{"compound": "bare W(110) versus amorphous Si3N4 with 4.3 NH2 and 4.3 NH per nm²", "system": "initial uptake of bis(cyclopentadienyl)dimethylhafnium after the inhibitor acetylacetone (enol) (100 Pa; a full layer wherever it stays), precursor at 10 Pa", "method": "transition-state theory on optB88-vdW//r2SCAN+rVV10 (no better than guessing on published processes)", "remark": "r2SCAN+rVV10 missed its lab check on sticking probabilities; first steps on ideal surfaces, not a film's selectivity; one patch of a glass that a learned potential made; the limits are for a further step that takes 1 s or no time; the slab has a lower form; this approach missed its lab check on selectivity; uptake on W(110) is rough", "lower limit of log10 of the uptake rate on W(110) over that on Si3N4 (150 °C)": 34.1, "lower limit of log10 of the uptake rate on W(110) over that on Si3N4 (250 °C)": 27.4, "lower limit of log10 of the uptake rate on W(110) over that on Si3N4 (350 °C)": 22.6, "upper limit of log10 of the uptake rate on W(110) over that on Si3N4 (150 °C)": 68.6, "upper limit of log10 of the uptake rate on W(110) over that on Si3N4 (250 °C)": 55.3, "upper limit of log10 of the uptake rate on W(110) over that on Si3N4 (350 °C)": 46.0}